HSE06 predicts that Ni on La's site in hexagonal La2O3 [P-3m1] (charge -1, spin 1, about C3v symmetry, nucleus: La with 7 O at 2.37 to 2.86 Å, 3.94 Å from the atom with the most spin, mean of 6 alike) (remark: hardly checked against measurements for such a metal; the isotropic part lacks core polarization) has an isotropic ¹³⁹La hyperfine coupling a of 2.41 MHz and an axial ¹³⁹La hyperfine coupling b (A∥ = a + 2b) of 0.41 MHz.
r2SCAN ΔSCF on r2SCAN+rVV10 geometries predicts that a Co atom (in CoHO2; bonded to O, and to 2 O of the surface) of the adsorbed product of the step O-Co(C5H5)* + H2O2 → O-Co(OOH)* + CpH (earlier: CoCp2 binds at O-H and loses Cp as CpH) on silanol-terminated SiO2 (α-cristobalite, (101) face) with 4.9 single ≡Si–OH sites per nm² (coverage 0.61 × 10¹⁴ cm⁻²) (remark: its lab check passed, but had no case like this; its calibration, in a metal, may not carry over; the product may have lower forms; less sure, as electrons probably drifted into a level that the hole pulls down; about the mean of a spin-split line; functionals disagree widely; less sure for a transition metal in a compound) has a core-level Co 2p3/2 binding energy (from the vacuum level of the adsorbate-free surface, calibrated to one measured line) of 787.03 eV.
r2SCAN+rVV10 with HSE06 band edges gives aluminum-site niobium in In3AlAs4 [P-43m] (ordered compound, μi set to the pure elements) (remark: not checked against measurements) a formation energy with Fermi level in mid gap of 1.77 eV and a most stable charge with Fermi level in mid gap of 1 e.
DD-PBE0 on HSE06 geometries gives a pair made of aluminum-site magnesium and aluminum-site yttrium in wurtzite AlN [P6_3mc] (charge +1, spin 1, about C1 symmetry, nucleus: Al with 4 N at 1.86 to 1.90 Å, 3.31 Å from the atom with the most spin) (remark: the isotropic part lacks core polarization) an isotropic ²⁷Al hyperfine coupling a of -14.6 MHz and an axial ²⁷Al hyperfine coupling b (A∥ = a + 2b) of 0.49 MHz.
r2SCAN+rVV10 predicts that Y_Mo+V_Se defect complex in free-standing 2H-MoSe2 single layer (remark: not checked against measurements) has a formation energy when neutral (from hcp Y, bcc Mo and solid Se) of 2.23 eV.
r²SCAN gives a pair made of indium-site tungsten and indium-site zinc in c-In2O3 (charge +2, on the In site with 6 O at 2.13 to 2.23 Å, atom: W with 6 O at 1.83 to 2.14 Å, part of the defect) a Bader charge of W (ground state) of 3.03 e.
PBEsol gives the band of the Hf-Cl stretch of Cl bonded to Hf (the lower in wavenumber of 2 such; one mode per cell) at the reacting site after the step N-H* + HfCl4 → N-HfCl3* + HCl on Si(100)-(2×1), with one NH2 and one H on each dimer, and every NH2 on the same side of the row (1.2 nm² cell) (remark: not checked against measurements; the product may have lower forms; less sure, as it couples to atoms that were held; rough, from few k-points) an infrared intensity (per cell, summed over both in-plane directions) of 25 km/mol.
r²SCAN predicts that the 17 non-hydroxyl O atoms (those within 4 Å of the defect) at an O vacancy holding two H (charge +2; as one H on metal and a hydroxyl; the missing O was bonded to 3 In; nearest metals In at 2.1 Å, In at 2.1 Å, In at 2.2 Å, In at 3.0 Å and In at 3.5 Å) in amorphous In-Ga-Zn oxide (In:Ga:Zn = 4:1:1) (remark: not checked against measurements; a learned potential made the glass; the structure isn't a minimum in HSE06; without the cell's charged background, about 0.2 eV higher per unit of positive charge) has a mean initial-state O 1s binding-energy shift (relative to the same atoms without the defect) of 0.21 eV.
r2SCAN+rVV10 + transition-state theory with a kT/h prefactor predicts that an O vacancy near the HfO2/SiO2/Si0.75Ge0.25(001) interface (Si0.75Ge0.25 strained to Si) (0.7 Å into the amorphous SiO2 from interface 1, the upper (001) face of Si0.75Ge0.25 against SiO2, total charge 0, reaction: Si-Si + H2O → Si-OH + H-Si) (remark: one path at one site in one model; not checked against measurements) has a log10 of the zero-point-corrected forward rate per second (at 125 °C) of 5.4, a log10 of the zero-point-corrected forward rate per second (at 400 °C) of 8.7, a log10 of the zero-point-corrected reverse rate per second (at 125 °C) of -14.0 and a log10 of the zero-point-corrected reverse rate per second (at 400 °C) of -2.7.
RPBE on rescaled r2SCAN geometries gives an added nitrogen atom in amorphous Ta50Si20N30 (1 cell, minimum-energy site, neighbor distances d(Ta) = 1.95, 2.08, 2.16, 2.17 Å, excl. ZPE) (remark: not checked against measurements; the glass itself settled at a site, which makes this unsure; a learned potential made the glass) a solution energy at the most stable site (per atom, from N2 gas) of -1.06 eV.
LAK on r2SCAN geometries predicts that a metal with a share of the trapped electrons at an O vacancy holding one H (charge -1; with two electrons trapped on metals) in amorphous ternary oxide containing indium and gallium in a mole ratio of 2 to 1 (remark: such values missed their lab check, which had only other elements; a learned potential made the glass; most sites may ionize in a larger cell; some sites aren't minima in HSE06; some sites include a lasting rearrangement of the glass; most sites are probably less stable than at charge +1) has a size of the quadrupole coupling C_Q of ¹¹⁵In (mean over the 13 sites where it's bonded to 4 O) of 232 MHz and a size of the quadrupole coupling C_Q of ¹¹⁵In (mean over the 4 sites where it's bonded to 5 O) of 279 MHz.
r2SCAN+rVV10 predicts that Sr/Ta co-substituted Pca2₁ ZrO2 (Sr on 6.25% of cation sites, Ta on 12.5% of cation sites) (fully relaxed Zr26Ta4Sr2O64 supercell, one special quasi-random structure) has a mean Bader charge of Ta of 3.03 e, a mean Bader charge of Zr of 2.69 e, a mean Bader charge of Sr of 1.59 e and a mean Bader charge of O of -1.33 e.